We ran r2SCAN+rVV10 on the band of the skeletal bend at Mo bonded to five C and O (mixed with the skeletal bend at C bonded to Mo and O; one mode per cell) at the reacting site after the step Mo(CO)6 → Mo(CO)5* + CO on α-cristobalite SiO2(101) with 4.9 single silanols per nm² (1.6 nm² cell) (remark: not checked against measurements; the product may have lower forms) and found that its IR intensity per cell with the field normal to the surface is 29 km/mol.
When the band of the Ge-Si stretch of SiH bonded to two Cl and Ge (mixed with the skeletal bend at SiH bonded to two Cl and Ge; one mode per cell) at the reacting site after the step SiH2Cl2(g) → SiHCl2* + H* (at neighbouring atoms of two dimers in one row (bare Ge and bare Ge)) on clean 2×1-reconstructed Si(001) surface (cell area 2.4 nm²) is calculated with rev-vdW-DF2 (remark: not checked against measurements; the product may have lower forms), the IR intensity per cell with the field normal to the surface is 0.1 km/mol.